Simulation summary

Ba2ZrTiS6 [Pc] by an optimally tuned hybrid (PBE-based) → tuned short-range exact-exchange mixing parameter 24.1 %, ⟨r²⟩ − ⟨r⟩² of the Wannier function used for tuning 2.75 Å²
tetragonal Zn3BeAl8O16 [P-4m2] by an optimally tuned hybrid (PBE-based) → tuned short-range exact-exchange mixing parameter 35.2 %, ⟨r²⟩ − ⟨r⟩² of the Wannier function used for tuning 0.84 Å²
pyrochlore Y2Hf2O7 by an optimally tuned hybrid (PBE-based) → tuned short-range exact-exchange mixing parameter 27.6 %, ⟨r²⟩ − ⟨r⟩² of the Wannier function used for tuning 1.13 Å²
orthorhombic CdBe4Te5 [Cmc2_1] by an optimally tuned hybrid (PBE-based) → tuned short-range exact-exchange mixing parameter 34.1 %, ⟨r²⟩ − ⟨r⟩² of the Wannier function used for tuning 3.29 Å²